Computed values

Calculations on a short-circuited Ru(0001)/Hf0.5Zr0.5O2(111)/Ru(0001) capacitor with a polar Pca2_1 film (6 cation monolayers, chemically ordered alloy, epitaxially strained hcp Ru, ideal abrupt monodomain, nonpolar reference cubic fluorite, W substituted for the electrode metal in the plane next to the film at the top interface, P pointing toward the bottom, away from the top interface) with TASK on r²SCAN+rVV10 geometries (remark: not checked against measurements) yield a shift of the top interface's electron barrier from the unmodified interface's of -0.31 eV.

Calculations on a wurtzite-type Al0.67Sc0.33N(0001) capacitor with Ti-terminated TiN(111) electrodes at zero bias (8 cation planes thick, ordered alloy with zigzag chains of the minority cation, rock-salt TiN strained to the film, abrupt single-domain model, Pt replacing the metal in the electrode's first plane at the top interface, P pointing toward the top interface) with RPBE on r²SCAN+rVV10 geometries (remark: not checked against measurements; the electrode is strained by up to 5.6%; an electrode reconstructed) yield a shift of the top interface's electron barrier from the unmodified interface's of 0.47 eV.